Formula  Symmetry  Functional  Modulus of rigidity (G) [GPa]  Young's modulus [GPa]
hexagonal Os₂B₃ (osmium boride)  P6₃/mmc, no. 194  r2SCAN meta-GGA  219  545